First-principles data

HSE06 gives a 2D slab of PtS₂ (+4% in-plane biaxial strain) a calculated smallest direct gap of 2.299 eV.
revPBE predicts that Cd2SeS [Pmn21] has a calculated smallest direct gap of 0.825 eV.
LDA gives HfPtS₂Se₂ [P3m1] a calculated smallest direct gap of 1.173 eV.
PBEsol gives GeSi₃ [Pmm2] (pressure: 1 GPa) a calculated smallest direct gap of 0.479 eV.